First-principles data

gallium zinc oxide (amorphous, 1 Ga per 5 Zn), Ga atom (with a share of the trapped electrons; neighbours O at 1.84, 1.86 and 1.91 Å; nearest metal Ga at 2.59 Å; 1.44 Å from the defect) at an O vacancy (charge 0; the missing O was bonded to 2 Ga and 1 Zn; nearest metals Ga at 1.4 Å, Ga at 1.6 Å, Zn at 1.7 Å, Zn at 3.3 Å and Zn at 3.4 Å)
functional: r²SCAN
remark: such values missed their lab check; a learned potential made the glass
nuclear quadrupole coupling constant C_Q of ⁷¹Ga: 15.6 MHz
asymmetry parameter η of the electric field gradient tensor: 0.34

am-Ga₂O₃, Ga atom (bonded to 5 O; 2.92 Å from the defect) at interstitial H (charge +1; as a hydroxyl; nearest metals Ga at 2.3 Å, Ga at 2.6 Å, Ga at 2.7 Å, Ga at 2.8 Å and Ga at 2.9 Å)
functional: HSE06 on r2SCAN geometries
remark: such values missed their lab check; a learned potential made the glass; includes a lasting rearrangement of the glass
nuclear quadrupole coupling constant C_Q of ⁷¹Ga: 19.8 MHz

indium gallium oxide (amorphous, 1 In per 1 Ga), Ga atom (bonded to 4 O; 2.35 Å from the defect) at an O vacancy (charge +2; the missing O was bonded to 1 In and 2 Ga; nearest metals Ga at 2.3 Å, Ga at 2.3 Å, Ga at 2.6 Å, Ga at 2.8 Å and In at 3.1 Å)
functional: HSE06 on r2SCAN geometries
remark: such values missed their lab check; a learned potential made the glass
nuclear quadrupole coupling constant C_Q of ⁷¹Ga: 14.0 MHz

amorphous In-Ga-Zn-O (In:Ga:Zn = 1:2:1), Ga atom (bonded to 4 O; 3.19 Å from the defect) at interstitial H (charge -1; as H on metal; nearest metals In at 1.8 Å, Ga at 2.2 Å, Ga at 2.7 Å, Zn at 3.1 Å and In at 3.1 Å)
functional: HSE06 on r2SCAN geometries
remark: such values missed their lab check; a learned potential made the glass; usually not the lowest form at this charge
nuclear quadrupole coupling constant C_Q of ⁷¹Ga: -18.9 MHz

gallium zinc oxide (amorphous, 1 Ga per 2 Zn), Ga atom (bonded to 4 O; 3.68 Å from the defect) at an O vacancy (charge +2; the missing O was bonded to 4 Zn; nearest metals Zn at 2.1 Å, Zn at 2.4 Å, Zn at 2.5 Å, Zn at 2.9 Å and Ga at 3.0 Å)
functional: LAK on r2SCAN geometries
remark: such values missed their lab check; a learned potential made the glass; includes a lasting rearrangement of the glass
nuclear quadrupole coupling constant C_Q of ⁷¹Ga: 18.4 MHz

a-InGaZnO₄ (cooling rate 3 K/ps), Ga atom (bonded to 4 O; 2.74 Å from the defect) at an O vacancy holding two H (charge +2; as one H on metal and a hydroxyl; the missing O was bonded to 2 In, 1 Ga and 1 Zn; nearest metals Ga at 1.9 Å, Zn at 2.1 Å, In at 2.3 Å, In at 2.5 Å and Zn at 3.3 Å)
functional: LAK on r2SCAN geometries
remark: such values missed their lab check; a learned potential made the glass
nuclear quadrupole coupling constant C_Q of ⁷¹Ga: 14.8 MHz

amorphous In-Ga-Zn oxide (In:Ga:Zn = 1:4:1), Ga atom (bonded to 4 O; 2.93 Å from the defect) at an O vacancy (charge +2; the missing O was bonded to 1 In and 2 Ga; nearest metals Ga at 2.1 Å, Ga at 2.3 Å, Ga at 2.5 Å, In at 2.9 Å and Ga at 2.9 Å)
functional: HSE06 on r2SCAN geometries
remark: such values missed their lab check; a learned potential made the glass
nuclear quadrupole coupling constant C_Q of ⁷¹Ga: 18.3 MHz

amorphous In-Ga-Zn-O (In:Ga:Zn = 4:2:3), Ga atom (bonded to 4 O; 3.96 Å from the defect) at interstitial H (charge -1; as a hydroxyl; nearest metals Zn at 2.3 Å, Zn at 2.3 Å, Zn at 2.5 Å, In at 2.7 Å and In at 3.1 Å)
functional: LAK on r2SCAN geometries
remark: such values missed their lab check; a learned potential made the glass; it may ionize in a larger cell; metals trap two of the electrons, and in HSE06 such forms are almost never as stable as charge +1
nuclear quadrupole coupling constant C_Q of ⁷¹Ga: 21.0 MHz

amorphous In-Ga-Zn-O (In:Ga:Zn = 1:1:2), Ga atom (bonded to 6 O; to 5 O without the defect; 3.96 Å from the defect) at interstitial H (charge -1; as H on metal; nearest metals Zn at 1.7 Å, Zn at 1.7 Å, Ga at 2.5 Å, Zn at 3.0 Å and Ga at 3.2 Å)
functional: r²SCAN
remark: such values missed their lab check; a learned potential made the glass; usually not the lowest form at this charge
nuclear quadrupole coupling constant C_Q of ⁷¹Ga: 10.7 MHz
asymmetry parameter η of the electric field gradient tensor: 0.09

gallium zinc oxide (amorphous, 2 Ga per 1 Zn), Ga atom (bonded to 5 O at 1.82 to 2.16 Å), non-defective cell, melt-quench realization 1
functional: HSE06 on r2SCAN geometries
remark: such values missed their lab check; a learned potential made the glass; the sign means little, as η is near 1
nuclear quadrupole coupling constant C_Q of ⁷¹Ga: -22.1 MHz

amorphous In-Ga-Zn-O (In:Ga:Zn = 2:1:1), Ga atom (bonded to 4 O; 3.45 Å from the defect) at interstitial H (charge -1; as a hydroxyl; nearest metals In at 2.8 Å, In at 2.8 Å, In at 2.9 Å, In at 3.0 Å and In at 3.1 Å)
functional: r²SCAN
remark: such values missed their lab check; a learned potential made the glass; it may ionize in a larger cell; metals trap two of the electrons, and in HSE06 such forms are almost never as stable as charge +1; includes a lasting rearrangement of the glass
nuclear quadrupole coupling constant C_Q of ⁷¹Ga: 25.3 MHz
asymmetry parameter η of the electric field gradient tensor: 0.34

amorphous In-Ga-Zn-O (In:Ga:Zn = 1:3:2), Ga atom (bonded to 5 O; 3.74 Å from the defect) at an O vacancy (charge +2; the missing O was bonded to 2 In, 1 Ga and 1 Zn; nearest metals In at 2.1 Å, Ga at 2.2 Å, Zn at 2.5 Å, Zn at 3.6 Å and In at 3.6 Å)
functional: HSE06 on r2SCAN geometries
remark: such values missed their lab check; a learned potential made the glass; the sign means little, as η is near 1
nuclear quadrupole coupling constant C_Q of ⁷¹Ga: -16.7 MHz

amorphous In-Ga-Zn-O (In:Ga:Zn = 1:1:4), Ga atom (bonded to 4 O; 3.17 Å from the defect) at an O vacancy holding two H (charge +2; as one H on metal and a hydroxyl; the missing O was bonded to 2 Ga and 1 Zn; nearest metals Ga at 1.8 Å, Zn at 1.9 Å, Ga at 2.0 Å, Ga at 3.2 Å and Ga at 3.4 Å)
functional: r²SCAN
remark: such values missed their lab check; a learned potential made the glass
nuclear quadrupole coupling constant C_Q of ⁷¹Ga: -8.1 MHz
asymmetry parameter η of the electric field gradient tensor: 0.26

amorphous In-Ga-Zn-O (In:Ga:Zn = 3:1:2), Ga atom (neighbours O at 1.83, 1.84 and 1.85 Å; H at 1.60 Å; nearest metal Ga at 3.10 Å; 1.6 Å from the defect) at an O vacancy holding two H (charge +2; as one H on metal and a hydroxyl; the missing O was bonded to 2 In and 1 Ga; nearest metals Ga at 1.8 Å, In at 2.2 Å, In at 2.4 Å, Ga at 3.4 Å and Zn at 3.5 Å)
functional: HSE06 on r2SCAN geometries
remark: such values missed their lab check; a learned potential made the glass
nuclear quadrupole coupling constant C_Q of ⁷¹Ga: 6.4 MHz
asymmetry parameter η of the electric field gradient tensor: 0.64

amorphous In-Ga-Zn-O (In:Ga:Zn = 4:1:1), Ga atom (bonded to 4 O at 1.80 to 1.89 Å), non-defective cell, melt-quench realization 1
functional: r2SCAN with semicore states
remark: such values missed their lab check; a learned potential made the glass
nuclear quadrupole coupling constant C_Q of ⁷¹Ga: 21.8 MHz

amorphous In-Ga-Zn-O (In:Ga:Zn = 10:1:1), Ga atom (bonded to 5 O; 2.38 Å from the defect) at interstitial H (charge -1; as a hydroxyl; nearest metals Zn at 2.3 Å, Ga at 2.4 Å, In at 2.6 Å, In at 2.6 Å and In at 2.9 Å)
functional: LAK on r2SCAN geometries
remark: such values missed their lab check; a learned potential made the glass; it may ionize in a larger cell; metals trap two of the electrons, and in HSE06 such forms are almost never as stable as charge +1; includes a lasting rearrangement of the glass
nuclear quadrupole coupling constant C_Q of ⁷¹Ga: -8.6 MHz

amorphous In-Ga-Zn oxide (In:Ga:Zn = 2:3:1), Ga atom (bonded to 4 O at 1.77 to 1.88 Å), defect-free, quenched sample 1
functional: r²SCAN
remark: such values missed their lab check; a learned potential made the glass
nuclear quadrupole coupling constant C_Q of ⁷¹Ga: -13.9 MHz
asymmetry parameter η of the electric field gradient tensor: 0.50

amorphous In-Ga-Zn-O (In:Ga:Zn = 2:1:2), Ga atom (bonded to 4 O; 3.63 Å from the defect) at an O vacancy (charge +2; the missing O was bonded to 3 In; nearest metals In at 2.2 Å, In at 2.9 Å, In at 3.0 Å, Zn at 3.1 Å and Ga at 3.6 Å)
functional: LAK on r2SCAN geometries
remark: such values missed their lab check; a learned potential made the glass
nuclear quadrupole coupling constant C_Q of ⁷¹Ga: 16.3 MHz

amorphous In-Ga-Zn-O (In:Ga:Zn = 1:3:6), Ga atom (bonded to 5 O at 1.88 to 2.06 Å), non-defective cell, melt-quench realization 3
functional: HSE06 on r2SCAN geometries
remark: such values missed their lab check; a learned potential made the glass
nuclear quadrupole coupling constant C_Q of ⁷¹Ga: -6.7 MHz

amorphous In-Ga-Zn-O (In:Ga:Zn = 2:2:1), Ga atom (bonded to 4 O at 1.79 to 1.88 Å), non-defective cell, melt-quench realization 5
functional: r2SCAN with semicore states
remark: such values missed their lab check; a learned potential made the glass; the sign means little, as η is near 1
nuclear quadrupole coupling constant C_Q of ⁷¹Ga: -19.4 MHz

amorphous In-Ga-Zn-O (In:Ga:Zn = 5:1:3), Ga atom (bonded to 4 O; 3.20 Å from the defect) at an O vacancy (charge 0; the missing O was bonded to 2 In and 2 Zn; nearest metals Zn at 1.7 Å, Zn at 1.8 Å, In at 2.4 Å, In at 2.7 Å and Zn at 2.7 Å)
functional: HSE06 on r2SCAN geometries
remark: such values missed their lab check; a learned potential made the glass
nuclear quadrupole coupling constant C_Q of ⁷¹Ga: 13.0 MHz

indium gallium oxide (amorphous, 1 In per 2 Ga), Ga atom (bonded to 5 O; to 6 O without the defect; 3.64 Å from the defect) at an O vacancy holding one H (charge -1; as H on metal; the missing O was bonded to 4 In; nearest metals In at 2.0 Å, In at 2.1 Å, In at 2.2 Å, In at 2.8 Å and Ga at 3.3 Å)
functional: LAK on r2SCAN geometries
remark: such values missed their lab check; a learned potential made the glass; metals trap two of the electrons, and in HSE06 such forms are almost never as stable as charge +1
nuclear quadrupole coupling constant C_Q of ⁷¹Ga: -29.9 MHz

amorphous In-Ga oxide (In:Ga = 1:5), Ga atom (bonded to 6 O at 1.91 to 2.20 Å), defect-free, quenched sample 2
functional: LAK on r2SCAN geometries
remark: such values missed their lab check; a learned potential made the glass
nuclear quadrupole coupling constant C_Q of ⁷¹Ga: 8.5 MHz

gallium zinc oxide (amorphous, 5 Ga per 1 Zn), Ga atom (bonded to 4 O; 2.97 Å from the defect) at interstitial H (charge -1; as a hydroxyl; nearest metals Ga at 2.3 Å, Zn at 2.8 Å, Ga at 3.0 Å, Ga at 3.1 Å and Ga at 3.1 Å)
functional: LAK on r2SCAN geometries
remark: such values missed their lab check; a learned potential made the glass; metals trap two of the electrons, and in HSE06 such forms are almost never as stable as charge +1; the sign means little, as η is near 1
nuclear quadrupole coupling constant C_Q of ⁷¹Ga: -16.9 MHz